First-principles data

a fit to the RPA's screening (on r²SCAN's bands) predicts that MgGa2GeN4 in P-42m has an inverse screening radius of 1.40 Å⁻¹. a fit to the RPA's screening (on r²SCAN's bands) gives orthorhombic Li$_2$HgSiO$_4$ in Pnma, No. 62 an inverse screening radius of 1.35 Å⁻¹. a fit to the RPA's screening (on r²SCAN's bands) gives rhombohedral Na$_2$Ba$_5$Mg$_3$H$_{18}$ in R$\bar{3}$, No. 148 an inverse screening radius of 1.17 Å⁻¹. a fit to the RPA's screening (on r²SCAN's bands) gives orthorhombic Tl$_2$Pd$_3$Se$_4$ in Fmmm, No. 69 an inverse screening radius of 1.25 Å⁻¹. a fit to the RPA's screening (on r²SCAN's bands) gives alpha-lithium aluminum oxide an inverse screening radius of 1.48 Å⁻¹. a fit to the RPA's screening (on r²SCAN's bands) gives tetragonal Zn$_6$O$_5$F$_2$ in I$\bar{4}$m2, No. 119 an inverse screening radius of 1.37 Å⁻¹. a fit to the RPA's screening (on r²SCAN's bands) gives Zn4GeTe5 in P3m1 an inverse screening radius of 1.16 Å⁻¹. a fit to the RPA's screening (on r²SCAN's bands) gives cubic La$_3$Bi$_5$O$_{12}$ in I$\bar{4}$3m, No. 217 an inverse screening radius of 1.27 Å⁻¹. a fit to the RPA's screening (on r²SCAN's bands) gives KY2SbTe2 in P-3m1 an inverse screening radius of 1.17 Å⁻¹. a fit to the RPA's screening (on r²SCAN's bands) gives trigonal ZnGeTe$_2$ in P3m1, No. 156 an inverse screening radius of 1.17 Å⁻¹. a fit to the RPA's screening (on r²SCAN's bands) predicts that magnesium aluminum oxide spinel has an inverse screening radius of 1.47 Å⁻¹. a fit to the RPA's screening (on r²SCAN's bands) gives K4Ti3S14 in C2/c an inverse screening radius of 1.21 Å⁻¹.